First-principles data

WSi2 [I4/mmm], W on Si's site paired with one Si vacancy
functional: PBEsol + transition-state theory with r2SCAN vibrations
remark: the same calculation in r2SCAN missed its lab check on diffusion in compounds; a lower path may exist
log10 of the defect's own diffusion coefficient in cm²/s at 300 °C (along c): -29.3